zinc-blende BeTe, -1.2% biaxial strain parallel to (110)
functional: WC
V/N: 22 Å³ per atom

CoNiW2As4 (P-3m1), on the lattice of CoNiW2P4
functional: DFT (r2SCAN)
density of states N(E) averaged over approximately E_F ± 0.2 eV: 0.285 states/eV per atom

TiAg2Al (Fm-3m)
functional: hybrid DFT (HSE06)
V/N: 16 Å³ per atom

Ir4P4Te3S (R3)
functional: r²SCAN+D3(BJ)
calculated bandgap energy: 1.1 eV

BaSrPb4As4 (P2/m)
functional: rVV10
bulk modulus B_0: 35 GPa

VMoN2 (Amm2)
functional: DFT (PBEsol)
resistivity ρ at 300 K: 12 μΩ-cm

Pd2AgZn (P4/mmm)
functional: BLYP
formation enthalpy: -0.4 eV/atom

K2HfCl2I4 (C2/m), uniaxial strain ∥ [001]: +2.4%, transverse dimensions constant
functional: RS-DDH
calculated bandgap energy: 4.1 eV